{"formula": "Mg2CdTe3", "sg": "Cc", "xc": "Boltzmann equation in r²SCAN+rVV10", "κL anisotropy (max/min) at 300 K from the r²SCAN phonon BTE": 1.11, "minimum principal component of κph(300 K) from the BTE at the r²SCAN level [W/(m·K)]": 4.32, "mean relative phonon linewidth at 300 K (BTE, r2SCAN) [%]": 1.21, "average lattice thermal conductivity at 300 K from the Boltzmann transport equation with r2SCAN [W/(m·K)]": 4.50}
{"formula": "Sn4PtCo", "sg": "P4/mmm", "xc": "r²SCAN, with independent particles", "film extinction coefficient at 193 nm": 2.43, "193 nm refractive index (RI) of the film": 1.15, "layer thickness d (OD = 3, λ = 193 nm) [nm]": 46}
{"formula": "InGeTe3", "sg": "R-3", "case": "temperature: 600, bands: hse06, carriers: electrons, doping: 19", "xc": "perturbation theory (r²SCAN)", "AMSET input high-frequency relative permittivity": 11.8}
{"formula": "Mn2Ba2O5", "sg": "Cmcm", "xc": "r²SCAN+U", "maximum magnetic moment on an individual atom [μB]": 3.07, "spontaneous magnetization [T]": 0.00, "E(lowest non-FM order) − E(FM) [meV per magnetic atom]": -198}